CoPt<sub>2</sub>O<sub>6</sub> (P4<sub>2</sub>/mnm, #136); r2SCAN+U; bulk modulus: 244 GPa
Pb<sub>2</sub>ZrO<sub>6</sub> (P-31m, #162); HSE06+D3; mean atomic volume: 14.1 Å³ per atom
Ti<sub>5</sub>Sn<sub>2</sub>S<sub>12</sub> (C2/m, #12); r2SCAN+rVV10; mean atomic volume: 21.0 Å³ per atom
CuFe<sub>2</sub>O<sub>4</sub> (P2<sub>1</sub>/m, #11); r2SCAN+rVV10; mean atomic volume: 10.5 Å³ per atom
SiPNH<sub>6</sub> (P-1, #2); r2SCAN+D4; D<sub>calc</sub>: 1.24 g/cm³
cubic BAs (F-43m); hybrid DFT (HSE06); heat of formation: -0.11 eV atom⁻¹
NaLiMgO<sub>2</sub> (P3m1, #156); DFT (r2SCAN); net spin moment: 0.00 μB per atom
MoBe<sub>2</sub>B (R-3m, #166); DFT (PBE); modulus of rigidity: 167 GPa; E-modulus: 394 GPa
Ba<sub>6</sub>Pd (P2<sub>1</sub>/m, #11); DFT (r2SCAN); mean atomic volume: 57.0 Å³ per atom
KMgAlWO<sub>6</sub> (P312, #149); r2SCAN+rVV10; net spin moment: 0.00 μB per atom
Sm<sub>2</sub>Th<sub>3</sub>O<sub>9</sub> (I-4m2, #119); DFT (r2SCAN) (remark: 4f moments left out); net spin moment: 0.00 μB per atom
matlockite (PbClF) (P4/nmm, #129); an optimally tuned hybrid (PBE-based); tuned short-range exact-exchange admixture: 35.8 %; quadratic spread of the Wannier function used to tune the functional: 2.19 Å²
SrCa2Mn6P6 (R-3); r2SCAN+rVV10; heat of formation: -0.97 eV atom⁻¹
rock-salt MgSe (Fm-3m, #225); HSEsol; calculated E<sub>g</sub>: 2.66 eV; vs experimental value: MgSe (zincblende, F-43m): band gap 4.0 eV
Fe3CrO6 (Cc); r2SCAN+U; D<sub>calc</sub>: 4.84 g/cm³
BaMg<sub>4</sub>SnAs<sub>2</sub> (R-3m, #166); vdW-DF-cx; heat of formation: -0.69 eV atom⁻¹